crystal  space group  case  functional  superconducting temperature with 0.1 electrons per atom in r2SCAN [K]  superconducting temperature by anisotropic theory with 0.1 electrons per atom in r2SCAN [K]  electron-phonon coupling λ with 0.1 electrons per atom in r2SCAN  logarithmic mean energy of the phonons that couple with 0.1 electrons per atom in r2SCAN [meV]
BaSr₂O₃  Immm, orthorhombic  carriers: electrons, per-atom: 0.1  r²SCAN  0.0  0.0  0.28  23.2